crystal & symmetry & functional & computed E$_{gap}$ [eV] \\
\hline
Tl$_5$Np$_2$Cl$_{12}$ & P1 & r2SCAN+U & 0.47 \\
Cs$_3$Ir$_2$H$_9$ & P6$_3$/mmc & r2SCAN & 2.60 \\